Calculated properties

Crystal	Case	Theory	Remark	Ionization energy without geometry relaxation [eV]	Vertical electron affinity EA_v [eV]	Electron affinity E(optimized neutral) − E(optimized anion) [eV]	Vertical detachment energy of the anion [eV]
gaseous WCl5(OH2)	name: aquapentachlorotungsten	r²SCAN-D4//ωB97X-D3(BJ)	not checked against measurements	8.08	2.74	3.09	3.29